{"formula": "4H-SiC", "case": "C vacancy, at the k site of C, total magnetic moment 1 μ_B for q = -1 and 0 μ_B for q = -2", "xc": "r2SCAN meta-GGA", "remark": "one charge is never the lowest (negative U); this level is far from its measurements; such barriers missed their lab check, and real ones can be far lower", "classical capture barrier from the configuration-coordinate curves (electron capture at charge -1) [eV]": 0.07, "Marcus capture barrier (electron capture at charge -1) [eV]": 0.05, "Marcus capture barrier (hole capture at charge -2) [eV]": 1.20}
{"formula": "diamond cubic Si", "sg": "Fd-3m", "case": "Pt on Si's site next to interstitial Na, net spin 1 μB at charge +2 and 0 μB at charge +1", "xc": "HSE06 hybrid DFT", "remark": "the spin is unsure; the pair isn't bound at some charges; one charge would lose its carrier to a band; the carrier changes its orbital on the way; such barriers missed their lab check, and real ones can be far lower", "classical capture barrier from the configuration-coordinate curves (hole capture at charge +1) [eV]": 0.04, "Marcus capture barrier (hole capture at charge +1) [eV]": 0.04}
{"formula": "β-Si3N4", "case": "O in an interstitial position, spin-polarized, total moment 1 μB at charge state +1 and 0 μB at charge state 0, not the lowest-energy structure but a metastable one at charge state 0", "xc": "HISS", "remark": "from an extrapolated curve; such barriers missed their lab check, and real ones can be far lower", "classical capture barrier from the configuration-coordinate curves (hole capture at charge 0) [eV]": 0.00}
{"formula": "monoclinic HfO2", "sg": "P2_1/c", "case": "C substitutional on O next to H in an interstitial position, 3-coordinate O site, mean O–Hf bond length 2.08 Å, spin-only moments 0 μB (charge +3) and 1 μB (charge +2), charge +3 in a higher-lying local minimum", "xc": "r2SCAN meta-GGA", "remark": "it has rearranged away from the named sites; one charge is never the lowest (negative U); the carrier changes its orbital on the way; one vibration describes it poorly; the host also self-traps holes; such barriers missed their lab check, and real ones can be far lower", "classical capture barrier from the configuration-coordinate curves (hole capture at charge +2) [eV]": 0.05}
{"formula": "beta-Ga2O3", "case": "O vacancy, 4-coordinate O site, mean O–Ga bond length 2.01 Å, spin-only moments 0 μB (charge +2) and 1 μB (charge +1), charge +1 in a higher-lying local minimum", "xc": "HISS", "remark": "one charge is never the lowest (negative U); from an extrapolated curve; such barriers missed their lab check, and real ones can be far lower", "classical capture barrier from the configuration-coordinate curves (electron capture at charge +2) [eV]": 0.03, "Marcus capture barrier (electron capture at charge +2) [eV]": 0.05}
{"formula": "sapphire (Al2O3)", "case": "P substitutional on O, total magnetization (μB): 0 for q = +1, 1 for q = 0", "xc": "r2SCAN meta-GGA", "remark": "a lower electronic state was found; from an extrapolated curve; such barriers missed their lab check, and real ones can be far lower", "classical capture barrier from the configuration-coordinate curves (electron capture at charge +1) [eV]": 0.27}
{"formula": "low quartz (SiO2)", "case": "oxygen–silicon divacancy, spin-polarized, total moment 0 μB at charge state 0 and 1 μB at charge state -1, not the lowest-energy structure but a metastable one at charge state -1", "xc": "r2SCAN meta-GGA", "remark": "a lower electronic state was found; the carrier changes its orbital on the way; one vibration describes it poorly; from an extrapolated curve; such barriers missed their lab check, and real ones can be far lower", "classical capture barrier from the configuration-coordinate curves (electron capture at charge 0) [eV]": 0.00}
{"formula": "monoclinic ZrO2", "sg": "P21/c", "case": "Os on Zr's site, net spin 3 μB at charge +1 and 2 μB at charge 0", "xc": "DD-r²SCAN", "remark": "the host also self-traps holes; such barriers missed their lab check, and real ones can be far lower", "classical capture barrier from the configuration-coordinate curves (hole capture at charge 0) [eV]": 1.67, "Marcus capture barrier (hole capture at charge 0) [eV]": 1.46}
{"formula": "zinc-blende Si0.5Ge0.5", "case": "Si vacancy, chemically ordered alloy, total spin moment of 1 μ_B in the +1 charge state and 0 μ_B in the 0 charge state", "xc": "r2SCAN meta-GGA", "remark": "the spin is unsure; such barriers missed their lab check, and real ones can be far lower", "classical capture barrier from the configuration-coordinate curves (hole capture at charge 0) [eV]": 0.03}
{"formula": "diamond-cubic Ge", "sg": "Fd-3m", "case": "interstitial Ge, total magnetization (μB): 0 for q = +2, 1 for q = +1", "xc": "r2SCAN meta-GGA", "remark": "one charge is never the lowest (negative U); one vibration describes it poorly; one charge would lose its carrier to a band; the carrier changes its orbital on the way; such barriers missed their lab check, and real ones can be far lower", "classical capture barrier from the configuration-coordinate curves (hole capture at charge +1) [eV]": 0.10}
{"formula": "α-GaN", "case": "Ge substitutional on N, total magnetization (μB): 1 for q = 0, 0 for q = -1", "xc": "HISS", "remark": "such barriers missed their lab check, and real ones can be far lower", "classical capture barrier from the configuration-coordinate curves (electron capture at charge 0) [eV]": 0.58, "Marcus capture barrier (electron capture at charge 0) [eV]": 0.67, "Marcus capture barrier (hole capture at charge -1) [eV]": 1.04}
{"formula": "orthorhombic Si2N2O", "sg": "Cmc2_1", "case": "Si vacancy, spin-polarized, total moment 0 μB at charge state -2 and 1 μB at charge state -3, not the lowest-energy structure but a metastable one at charge state -2", "xc": "r2SCAN meta-GGA", "remark": "a lower electronic state was found; one vibration describes it poorly; such barriers missed their lab check, and real ones can be far lower", "classical capture barrier from the configuration-coordinate curves (electron capture at charge -2) [eV]": 0.06}